Simulation summary

Within DFT-r2SCAN, YNiAuZn in R3m, no. 160 (ε_biax = +2.25% in the (0001) plane) is found to have an electronic DOS in a window of about ±0.2 eV centered on the Fermi energy of 0.559 states/eV per atom, a mean magnitude of the group velocity on the Fermi surface of 5.516 10⁵ m/s, an E(ε) − E(0) of 8.897 meV/atom and a direction-averaged in-plane stress σip (positive for tension) of 3.322 GPa.
MoWB in Cmcm, no. 63 (using the NbWB cell parameters) was studied in DFT-r2SCAN (remark: doubtful), where its unscreened plasma energy averaged over polarisation directions equals 5.350 eV.